Simulation summary

Si, Mo in an interstitial position, charge +1, spin 1/2, about C3v symmetry, nucleus: Si with 4 Si at 2.35 to 2.36 Å, 4.5 Å from the atom with the most spin, mean of 6 alike; PBEsol on HSE06 geometries (remark: sensitive to the k-mesh); net spin on the atom (in its Voronoi cell): 0.005 electrons